harmonic transition-state theory on rev-vdW-DF2 predicts that the reaction Al(Me-amd)(CH3)* → Al(CH3)* + Me-amd* on Ru(10-15) (Me-amd: N,N'-dimethylacetamidinate) (remark: this method missed its lab check on barriers; no saddle, as the path falls straight to the products) has a log10(kf/s⁻¹) at 200 °C of 12.2, a log10(kf/s⁻¹) at 300 °C of 12.3, a log10(kf/s⁻¹) at 400 °C of 12.4 and a log10 of the backward rate constant in site⁻¹ s⁻¹ at 300 °C and unit coverages of 7.8.
harmonic transition-state theory on RPBE//rev-vdW-DF2 predicts that the reaction MoH2Cp2* → MoHCp2* + H* on Mo(110) precovered with 4.6 NH per nm² (1.75 nm² surface supercell) (remark: may be too fast, as any rise to the separated fragments isn't counted) has a log10(kf/s⁻¹) at 200 °C of 10.4, a log10(kf/s⁻¹) at 300 °C of 10.9, a log10(kf/s⁻¹) at 400 °C of 11.3 and a log10 of the reactive sticking coefficient at 300 °C, neglecting site blocking by the layer of 0.0.